First-principles data

isolated neutral La–Ta atom pair, putative electronic ground state | scalar-relativistic r2SCAN | E(next) − E(lowest) for the electron configurations found at R = 0.4 Å 0.39 eV | E(next) − E(lowest) for the electron configurations found at R = 0.7 Å 0.02 eV | E(next) − E(lowest) for the electron configurations found at R = 1.1 Å 0.80 eV | E(next) − E(lowest) for the electron configurations found at R = 1.2 Å 0.23 eV | E(next) − E(lowest) for the electron configurations found at R = 1.3 Å 0.47 eV | E(next) − E(lowest) for the electron configurations found at R = 1.4 Å 0.02 eV
an isolated pair of neutral Br and In atoms, lowest electronic state found | scalar-relativistic r2SCAN | E(next) − E(lowest) for the electron configurations found at R = 0.9 Å 0.98 eV
isolated neutral Kr–Ba atom pair, putative electronic ground state | scalar-relativistic r2SCAN | E(next) − E(lowest) for the electron configurations found at R = 3 Å 0.43 eV | E(next) − E(lowest) for the electron configurations found at R = 3.25 Å 0.43 eV | E(next) − E(lowest) for the electron configurations found at R = 3.5 Å 0.44 eV | E(next) − E(lowest) for the electron configurations found at R = 3.75 Å 0.44 eV | E(next) − E(lowest) for the electron configurations found at R = 4 Å 0.45 eV
an isolated pair of neutral Fe and Br atoms, lowest electronic state found | scalar-relativistic r2SCAN | E(next) − E(lowest) for the electron configurations found at R = 1 Å 0.27 eV | E(next) − E(lowest) for the electron configurations found at R = 1.1 Å 0.32 eV | E(next) − E(lowest) for the electron configurations found at R = 1.2 Å 0.62 eV | E(next) − E(lowest) for the electron configurations found at R = 1.3 Å 0.68 eV | E(next) − E(lowest) for the electron configurations found at R = 1.4 Å 0.75 eV | E(next) − E(lowest) for the electron configurations found at R = 1.5 Å 0.89 eV
isolated neutral Sr–W atom pair, putative electronic ground state | scalar-relativistic r2SCAN | E(next) − E(lowest) for the electron configurations found at R = 0.35 Å 0.46 eV | E(next) − E(lowest) for the electron configurations found at R = 0.9 Å 0.26 eV | E(next) − E(lowest) for the electron configurations found at R = 1 Å 0.83 eV | E(next) − E(lowest) for the electron configurations found at R = 1.1 Å 0.95 eV | E(next) − E(lowest) for the electron configurations found at R = 1.2 Å 0.96 eV | E(next) − E(lowest) for the electron configurations found at R = 1.3 Å 0.13 eV
an isolated pair of neutral Si and Lu atoms, lowest electronic state found | scalar-relativistic r2SCAN | E(next) − E(lowest) for the electron configurations found at R = 0.25 Å 0.85 eV | E(next) − E(lowest) for the electron configurations found at R = 0.3 Å 0.22 eV | E(next) − E(lowest) for the electron configurations found at R = 0.35 Å 0.53 eV | E(next) − E(lowest) for the electron configurations found at R = 0.6 Å 0.33 eV | E(next) − E(lowest) for the electron configurations found at R = 0.7 Å 0.63 eV | E(next) − E(lowest) for the electron configurations found at R = 0.8 Å 0.27 eV
isolated neutral Sb–Pb atom pair, putative electronic ground state | scalar-relativistic r2SCAN | E(next) − E(lowest) for the electron configurations found at R = 0.45 Å 0.67 eV | E(next) − E(lowest) for the electron configurations found at R = 0.5 Å 0.10 eV | E(next) − E(lowest) for the electron configurations found at R = 0.6 Å 0.49 eV | E(next) − E(lowest) for the electron configurations found at R = 0.7 Å 0.37 eV | E(next) − E(lowest) for the electron configurations found at R = 0.8 Å 0.12 eV | E(next) − E(lowest) for the electron configurations found at R = 0.9 Å 0.28 eV
isolated neutral Hf–Ta atom pair, putative electronic ground state | scalar-relativistic r2SCAN | E(next) − E(lowest) for the electron configurations found at R = 0.4 Å 0.16 eV | E(next) − E(lowest) for the electron configurations found at R = 0.45 Å 0.67 eV | E(next) − E(lowest) for the electron configurations found at R = 0.5 Å 0.38 eV | E(next) − E(lowest) for the electron configurations found at R = 0.8 Å 0.60 eV | E(next) − E(lowest) for the electron configurations found at R = 1.2 Å 0.66 eV | E(next) − E(lowest) for the electron configurations found at R = 1.3 Å 0.23 eV
isolated neutral In–Ta atom pair, putative electronic ground state | scalar-relativistic r2SCAN | E(next) − E(lowest) for the electron configurations found at R = 0.9 Å 0.08 eV | E(next) − E(lowest) for the electron configurations found at R = 1 Å 0.13 eV | E(next) − E(lowest) for the electron configurations found at R = 1.1 Å 0.40 eV | E(next) − E(lowest) for the electron configurations found at R = 1.2 Å 0.04 eV | E(next) − E(lowest) for the electron configurations found at R = 1.3 Å 0.58 eV | E(next) − E(lowest) for the electron configurations found at R = 1.4 Å 0.71 eV
isolated neutral H–Pt atom pair, putative electronic ground state | scalar-relativistic r2SCAN | E(next) − E(lowest) for the electron configurations found at R = 0.3 Å 0.95 eV | E(next) − E(lowest) for the electron configurations found at R = 0.35 Å 0.74 eV | E(next) − E(lowest) for the electron configurations found at R = 0.4 Å 0.54 eV | E(next) − E(lowest) for the electron configurations found at R = 0.45 Å 0.37 eV | E(next) − E(lowest) for the electron configurations found at R = 0.5 Å 0.23 eV | E(next) − E(lowest) for the electron configurations found at R = 0.6 Å 0.06 eV
an isolated pair of neutral Na and Cs atoms, lowest electronic state found | scalar-relativistic r2SCAN | E(next) − E(lowest) for the electron configurations found at R = 2.8 Å 0.75 eV | E(next) − E(lowest) for the electron configurations found at R = 3 Å 0.78 eV | E(next) − E(lowest) for the electron configurations found at R = 3.25 Å 0.75 eV
isolated neutral Na–Os atom pair, putative electronic ground state | scalar-relativistic r2SCAN | E(next) − E(lowest) for the electron configurations found at R = 0.35 Å 0.92 eV | E(next) − E(lowest) for the electron configurations found at R = 0.4 Å 0.44 eV | E(next) − E(lowest) for the electron configurations found at R = 0.45 Å 0.19 eV | E(next) − E(lowest) for the electron configurations found at R = 0.5 Å 0.57 eV | E(next) − E(lowest) for the electron configurations found at R = 0.6 Å 0.19 eV | E(next) − E(lowest) for the electron configurations found at R = 0.7 Å 0.35 eV
isolated neutral Cr–Tc atom pair, putative electronic ground state | scalar-relativistic r2SCAN | E(next) − E(lowest) for the electron configurations found at R = 0.3 Å 0.81 eV | E(next) − E(lowest) for the electron configurations found at R = 0.35 Å 0.54 eV | E(next) − E(lowest) for the electron configurations found at R = 0.5 Å 0.20 eV | E(next) − E(lowest) for the electron configurations found at R = 0.6 Å 0.04 eV | E(next) − E(lowest) for the electron configurations found at R = 0.7 Å 0.53 eV | E(next) − E(lowest) for the electron configurations found at R = 0.8 Å 0.47 eV
isolated neutral Sr–Nb atom pair, putative electronic ground state | scalar-relativistic r2SCAN | E(next) − E(lowest) for the electron configurations found at R = 1.8 Å 0.12 eV | E(next) − E(lowest) for the electron configurations found at R = 2 Å 0.30 eV | E(next) − E(lowest) for the electron configurations found at R = 2.2 Å 0.50 eV | E(next) − E(lowest) for the electron configurations found at R = 2.4 Å 0.34 eV | E(next) − E(lowest) for the electron configurations found at R = 2.6 Å 0.30 eV
an isolated pair of neutral Mg and K atoms, lowest electronic state found | scalar-relativistic r2SCAN | E(next) − E(lowest) for the electron configurations found at R = 0.6 Å 0.16 eV | E(next) − E(lowest) for the electron configurations found at R = 0.7 Å 0.69 eV | E(next) − E(lowest) for the electron configurations found at R = 0.8 Å 0.86 eV | E(next) − E(lowest) for the electron configurations found at R = 0.9 Å 0.59 eV | E(next) − E(lowest) for the electron configurations found at R = 1 Å 0.03 eV | E(next) − E(lowest) for the electron configurations found at R = 1.1 Å 0.33 eV
isolated neutral Cl–Ru atom pair, putative electronic ground state | scalar-relativistic r2SCAN | E(next) − E(lowest) for the electron configurations found at R = 0.3 Å 0.32 eV | E(next) − E(lowest) for the electron configurations found at R = 0.35 Å 0.74 eV | E(next) − E(lowest) for the electron configurations found at R = 0.45 Å 0.68 eV | E(next) − E(lowest) for the electron configurations found at R = 0.5 Å 0.68 eV | E(next) − E(lowest) for the electron configurations found at R = 0.8 Å 0.89 eV | E(next) − E(lowest) for the electron configurations found at R = 0.9 Å 0.53 eV